{"compound": "tetragonal SrMgGe", "space_group": "P4/nmm, no. 129", "method": "DFT (r2SCAN)", "mean Bader effective charge Q_B of Sr [e]": 1.32, "mean Bader effective charge Q_B of Mg [e]": 1.48, "mean Bader effective charge Q_B of Ge [e]": -2.80}
{"compound": "Zr4MoC5", "space_group": "R-3m", "method": "DFT (r2SCAN)", "mean Bader effective charge Q_B of Zr [e]": 2.00, "mean Bader effective charge Q_B of Mo [e]": 1.46, "mean Bader effective charge Q_B of C [e]": -1.89}